We ran r²SCAN with half a core hole on an O atom (neighbours Ga at 1.80 Å (which has 4 O), Zn at 1.94 Å (4 O), Zn at 1.95 Å (4 O)) in a-InGaZnO₄ model prepared by cooling at 3 K/ps (quenched structure 1, no defects, broadening of 1 eV, energy axis shifted so the ZnO peak matches experiment) (remark: not checked against measurements; a learned potential made the glass) and found that its peak cross-section of the O K-edge absorption (1st of 2 peaks) is 1.15 Mb and its peak cross-section of the O K-edge absorption (2nd of 2 peaks) is 0.47 Mb.
When an O atom (neighbours Zn at 1.92 Å (which has 4 O), In at 2.13 Å (5 O), Ga at 2.16 Å (4 O), In at 2.21 Å (6 O); 2.45 Å from the defect) at an O vacancy (charge 0; the missing O was bonded to 2 Ga and 1 Zn; nearest metals Ga at 1.6 Å, Ga at 1.6 Å, Zn at 2.4 Å, Zn at 3.2 Å and Zn at 3.6 Å) in amorphous multicomponent oxide with In, Ga and Zn cations in a mole ratio of 1:1:2 (convolved with a 1 eV broadening function, energies calibrated on the observed peak of ZnO) is calculated with r²SCAN with half a core hole (remark: not checked against measurements; a learned potential made the glass), the peak cross-section of the O K-edge absorption (1st of 2 peaks) is 1.55 Mb and the peak cross-section of the O K-edge absorption (2nd of 2 peaks) is 0.88 Mb.
When an O atom (neighbours Ga at 1.85 Å (which has 4 O), Zn at 1.90 Å (4 O), Zn at 1.97 Å (5 O)) in amorphous multicomponent oxide with In, Ga and Zn cations in a mole ratio of 1:2:1 (quenched structure 3, no defects, broadening of 1 eV, energy axis shifted so the ZnO peak matches experiment) is calculated with r²SCAN with a full core hole (remark: not checked against measurements; a learned potential made the glass), the peak cross-section of the O K-edge absorption (1st of 2 peaks) is 1.26 Mb and the peak cross-section of the O K-edge absorption (2nd of 2 peaks) is 0.58 Mb.
When the mean spectrum of 8 random O atoms in amorphous In-Ga oxide (In:Ga = 3:1) (defect-free, quenched sample 3, 1 eV broadening, energy scale calibrated to ZnO's measured peak) is calculated with r²SCAN with half a core hole (remark: not checked against measurements; a learned potential made the glass), the peak cross-section of the O K-edge absorption (1st of 2 peaks) is 1.04 Mb and the peak cross-section of the O K-edge absorption (2nd of 2 peaks) is 0.83 Mb.